{"compound": "ScB3N4", "space_group": "Pm", "method": "r2SCAN+SOC", "remark": "doubtful: it includes the strain energy of another functional's geometry", "formation energy [eV atom⁻¹]": -1.08}
{"compound": "PdIr2Ti3", "space_group": "P4/mmm", "method": "PBEsol", "formation energy [eV atom⁻¹]": -0.76}
{"compound": "GaAlAg2S4", "space_group": "I-4", "method": "AM05", "formation energy [eV atom⁻¹]": -0.58}
{"compound": "Sb2Te2Se", "space_group": "Immm", "method": "LDA", "formation energy [eV atom⁻¹]": -0.07}
{"compound": "TiY2CaO6", "space_group": "R3", "method": "r²SCAN", "formation energy [eV atom⁻¹]": -3.59}
{"compound": "Pt5Ag2", "space_group": "I4/mmm", "method": "HSE06", "formation energy [eV atom⁻¹]": -0.02}
{"compound": "CuYTe2", "space_group": "I-42d", "method": "PET-MAD-S 1.6 (machine-learned potential)", "formation energy [eV atom⁻¹]": -0.85}
{"compound": "BiAgNa2", "space_group": "Cmcm", "method": "PET-OMAD-S+D3(BJ) (machine-learned potential)", "formation energy [eV atom⁻¹]": -0.25}
{"compound": "AlAgYLa", "space_group": "P4mm", "method": "LDA", "remark": "doubtful: it includes the strain energy of another functional's geometry", "formation energy [eV atom⁻¹]": -0.34}
{"compound": "PtLaN", "space_group": "P42/mmc", "method": "HSE06", "remark": "doubtful: it includes the strain energy of another functional's geometry", "formation energy [eV atom⁻¹]": -0.98}
{"compound": "AlGaZnSc", "space_group": "Pmmm", "method": "MS-PBEl", "remark": "doubtful: it includes the strain energy of another functional's geometry", "formation energy [eV atom⁻¹]": -0.47}
{"compound": "BiPdCe", "space_group": "P63/mmc", "method": "HSE06", "formation energy [eV atom⁻¹]": -1.38}
{"compound": "GaSnLiF6", "space_group": "P312", "method": "PET-MAD-S 1.6 (machine-learned potential)", "formation energy [eV atom⁻¹]": -2.81}
{"compound": "Ni2ScBaSi2", "space_group": "P4mm", "method": "PBEsol", "formation energy [eV atom⁻¹]": -0.59}
{"compound": "Cs2KTl3I6", "space_group": "Cm", "method": "r²SCAN", "formation energy [eV atom⁻¹]": -1.35}
{"compound": "Hg3Te2I2", "space_group": "I213", "method": "WC", "remark": "doubtful: it includes the strain energy of another functional's geometry", "formation energy [eV atom⁻¹]": -0.31}
{"compound": "InCoIrSc", "space_group": "F-43m", "method": "PET-OMat-S (machine-learned potential)", "formation energy [eV atom⁻¹]": -0.44}
{"compound": "SmAs2O4Br", "space_group": "P4/mmm", "method": "r²SCAN", "formation energy [eV atom⁻¹]": -1.69}
{"compound": "In4Cu2SbAsTe4", "space_group": "C222", "method": "PBEsol", "formation energy [eV atom⁻¹]": -0.18}
{"compound": "LiRh2Zr", "space_group": "P4/mmm", "method": "SCAN", "remark": "doubtful: it includes the strain energy of another functional's geometry", "formation energy [eV atom⁻¹]": -0.67}
{"compound": "Ga2MgSiO6", "space_group": "I4/m", "method": "WC", "remark": "doubtful: it includes the strain energy of another functional's geometry", "formation energy [eV atom⁻¹]": -1.96}
{"compound": "NiIrMo2", "space_group": "I4/mmm", "method": "SCAN", "remark": "doubtful: it includes the strain energy of another functional's geometry", "formation energy [eV atom⁻¹]": -0.16}
{"compound": "In2AgCa", "space_group": "Cmcm", "method": "PET-OMat-S (machine-learned potential)", "formation energy [eV atom⁻¹]": -0.36}
{"compound": "Al2InSc2N5", "space_group": "C2/m", "method": "PET-OMat-S (machine-learned potential)", "formation energy [eV atom⁻¹]": -1.12}
{"compound": "TiAgKRbOF5", "space_group": "Imm2", "method": "SCAN", "remark": "doubtful: it includes the strain energy of another functional's geometry", "formation energy [eV atom⁻¹]": -2.94}
{"compound": "Ni2Co2AgNb", "space_group": "Imm2", "method": "MACE-MPA-0 (machine-learned potential)", "formation energy [eV atom⁻¹]": -0.05}
{"compound": "TiZnN2", "space_group": "I-42d", "method": "optB88-vdW", "remark": "doubtful: it includes the strain energy of another functional's geometry", "formation energy [eV atom⁻¹]": -1.03}
{"compound": "CaV2O6", "space_group": "C2/m", "method": "PBEsol", "formation energy [eV atom⁻¹]": -2.68, "lab value": "formation enthalpy = -2329.3 kJ/mol (single crystal, 298 K)"}
{"compound": "PdAuIn4", "space_group": "P4/mmm", "method": "HSE06", "formation energy [eV atom⁻¹]": -0.41}
{"compound": "Mg2NF", "space_group": "R-3m", "method": "PBEsol", "formation energy [eV atom⁻¹]": -1.76}
{"compound": "Zn2AgAu2La", "space_group": "P-3m1", "method": "WC", "formation energy [eV atom⁻¹]": -0.45}
{"compound": "Ga8PAs7", "space_group": "R3m", "method": "PET-OMat-S (machine-learned potential)", "formation energy [eV atom⁻¹]": -0.34}